Calculated properties

According to PW91, C49 hafnium digermanide (shear strain of +3% between the [010] and [001] directions) has a calculated band gap of 0.0 eV. Measurements on unstrained HfGe2 (Cmcm) find a band gap of 0 eV (a metal, no gap).

At the DFT (PBEsol) level, ordered CdTe₀.₂₅Se₀.₇₅ [P4̄3m] shows a mean atomic volume of 30 A^3/atom.